Calculated properties

| Formula | System | Method | Remark | ⁶⁷Zn NMR quadrupolar coupling parameter C_Q [MHz] | Quadrupole asymmetry parameter η |
|---|---|---|---|---|---|
| amorphous InGaZnO4 cooled from the melt at 270 K/ps | Zn atom (bonded to 4 O; to 3 O without the defect; 3.22 Å from the defect) at an O vacancy (charge 0; the missing O was bonded to 2 In and 1 Ga; nearest metals Ga at 1.1 Å, In at 2.0 Å, In at 3.0 Å, Zn at 3.2 Å and In at 3.6 Å) | r2SCAN | such values missed their lab check; a learned potential made the glass; includes a lasting rearrangement of the glass | 11.9 | 0.12 |